1. amorphous SiO<sub>2</sub> surface with an OH density of 4.1 nm⁻², dichlorobis(cyclopentadienyl)hafnium adsorbed on a full inhibitor layer of (dimethylamino)trimethylsilane (bound by SiMe3(NMe2) + H* → SiC3H9* + C2H7N; 2.8 per nm²), 1.45 nm² supercell, gas pressure 10 Pa: transition-state theory on HSE06-D3(BJ)//r2SCAN+rVV10 (remark: not checked against measurements; one patch of a glass that a learned potential made; the slab has a lower form; with estimated vibrations) log10 of the fractional coverage of physisorbed or chemisorbed intact molecules in equilibrium with the gas at 250 °C, not counting reactions -7.6